Simulation summary

We ran DFT (r2SCAN) on N on O's site in Si2N2O [Cmc21] (charge 0, Cs symmetry, atom: the defect's N, with 2 Si as neighbours) and found that its Si–N–Si bond angle is 146 deg.